First-principles data

half-Heusler ScRhTe was studied in PBEsol, where its formation energy equals -1.1 eV per atom.
RbHgGaF6 (P312) was studied in WC (remark: doubtful: it includes the strain energy of another functional's geometry), where its formation energy equals -2.3 eV per atom.
CuRh3Al4 (Pmmm, No. 47) was studied in WC, where its formation energy equals -0.9 eV per atom.
TiPdGe (Pnma, No. 62) was studied in BLYP (remark: doubtful: it includes the strain energy of another functional's geometry), where its formation energy equals -0.5 eV per atom.
Within r²SCAN, BaScCu2Si2 (P-3m1, No. 164) is found to have a formation energy of -0.6 eV per atom.
Within PBEsol, CaSc2ZrO6 (R-3, No. 148) is found to have a formation energy of -3.4 eV per atom.
BaCu2S2 (P-3m1, No. 164) was studied in HSE06, where its formation energy equals -1.1 eV per atom.
Within MACE-MPA-0 (machine-learned potential), InGa2Al3As4BiSb (Cm, No. 8) is found to have a formation energy of -0.2 eV per atom.
MgZn3O4 (Pmm2) was studied in HSE06 (remark: doubtful: it includes the strain energy of another functional's geometry), where its formation energy equals -1.8 eV per atom.
Zr3NbCN3 (Amm2, No. 38) was studied in PBEsol, where its formation energy equals -1.5 eV per atom.
Within mBEEF, Al4Pb (I4/m, No. 87) is found to have a formation energy of 0.2 eV per atom.
BaCuGa3 (I4mm, No. 107) was studied in HSE06 (remark: doubtful: it includes the strain energy of another functional's geometry), where its formation energy equals -0.4 eV per atom.